Calculated properties

Crystal; Space group; Case; Theory; Remark; Enthalpy of formation [eV per atom]; measured
Ge₂SeTe; Cm, no. 8; -; PBEsol; -; -0.17; -
CoNiAs2; Pmma; -; PBE; -; -0.27; -
Mo₃VS₈; Pmm2, no. 25; -; PBE; doubtful: it includes the strain energy of another functional's geometry; -0.90; -
h-gallium monotelluride; -; -; PET-MAD-S 1.6 (machine-learned potential); doubtful: it includes the strain energy of another functional's geometry; -0.45; GaTe (C2/m): formation enthalpy = -78 kJ/mol (298 K, calorimetry)
Hf₃S₃TeSe₂; C2/m, no. 12; -; LDA; doubtful: it includes the strain energy of another functional's geometry; -1.48; -
MoN (molybdenum mononitride); P6₃/mmc, no. 194; -; r2SCAN; doubtful: it includes the strain energy of another functional's geometry; -0.50; MoN (phase not stated): formation enthalpy = -70 kJ/mol
GaAl4As5; R3m; -; MACE-MPA-0 (machine-learned potential); -; -0.46; -
ThCr2Si2-type ScCo₂Si₂; -; -; SevenNet-0 (machine-learned potential); -; -0.83; -
BN (boron nitride); P6̄m2, no. 187; -; r2SCAN; doubtful: it includes the strain energy of another functional's geometry; -1.37; BN (hexagonal (graphite-like), P63/mmc): formation enthalpy = -254 kJ/mol
Ti₂GeSi₃; C2, no. 5; -; PBEsol; -; -0.61; -
BiSbP₂O₈; Pm, no. 6; -; SevenNet-l3i5 (machine-learned potential); -; -1.91; -
ZrSiC₂; P3m1, no. 156; -; r2SCAN; doubtful: it includes the strain energy of another functional's geometry; -0.11; -
MoSeTe; Pm, no. 6; sheet, 1 layer; PET-OMAD-S+D3(BJ) (machine-learned potential); -; -0.28; -
TaNbC2; R-3m; -; PET-MAD-S 1.6 (machine-learned potential); -; -0.72; -
Mo2WC3; R32; -; r2SCAN; doubtful: it includes the strain energy of another functional's geometry; -0.21; -
K3Na3Sb2O8; P2; -; PBEsol; -; -1.64; -
HfZrTi2Si8; Cm; -; rev-vdW-DF2; doubtful: it includes the strain energy of another functional's geometry; -0.58; -
Sn₂GeCSi₈; Cm, no. 8; -; PBEsol; -; 0.32; -
SnHfPtSe₆; -; sheet; MACE-MPA-0 (machine-learned potential); -; -0.65; -
NaSc3HgSb2As2; Cmm2; -; vdW-DF-C09; doubtful: it includes the strain energy of another functional's geometry; -0.40; -
HfSnO4; Cmmm; -; rSCAN; doubtful: it includes the strain energy of another functional's geometry; -2.94; -
SnPtSe₄; C2/m, no. 12; -; rev-vdW-DF2; -; -0.36; -
NbTiO₄; Cmmm, no. 65; -; PBEsol; -; -2.91; -
SnSSe; P2₁/m, no. 11; sheet, 1 layer; PBE+D3(BJ); -; -0.37; -